Simulation summary

* PbO2 [Pnma], (101) surface: r²SCAN surface energy per unit area 0.52 J m-2
* Mg$_{3}$SeTe$_{2}$ [Cc]: r2SCAN with independent particles and HSE06's gap Abbe coefficient 13.6, polarization anisotropy of the absorption onset 0.12 eV, ε$_{∞}$ (IPA) 4.95, photovoltaic efficiency limit for an absorber thickness of 500 nm 2.3 %, α(589 nm) 0.00 per μm
* Pd$_{3}$Zn$_{10}$ [Cm]: r²SCAN mass density 8.76 g/cm3, energy above the lowest-energy combination of other phases 7 meV/atom, cohesive energy E$_{c}$ 2.42 eV/atom, total density of states (TDOS) at E$_{F}$ 0.26 per eV per atom
* C$_{2}$Hf$_{3}$Zr [R$\bar{3}$m]: Eliashberg theory (on r2SCAN's linear response, with PBEsol's spin-orbit correction) λ$_{ep}$⟨(ħω)²⟩ in r²SCAN, including any correction for spin–orbit coupling 404 meV², logarithmic average phonon frequency ω$_{log}$ in r2SCAN, including any spin-orbit correction 18.6 meV
* GeS$_{4}$Si [I$\bar{4}$]: r²SCAN electronic contribution to the dielectric constant from r2SCAN 5.15
* HgHo$_{6}$S$_{4}$ [Cmcm]: r2SCAN+rVV10 mass density 8.86 g/cm3, energy above the lowest-energy combination of other phases -10 meV/atom, total density of states (TDOS) at E$_{F}$ 0.48 per eV per atom
* (100)-oriented Pt$_{3}$Si$_{2}$ surface [Cmcm]: r²SCAN surface energy per unit area 1.28 J m-2
* Cr2Mn3Ga [P-3m1]: r²SCAN mass density 6.53 g/cm3, energy above the lowest-energy combination of other phases 27 meV/atom, cohesive energy E$_{c}$ 3.34 eV/atom, total density of states (TDOS) at E$_{F}$ 0.60 per eV per atom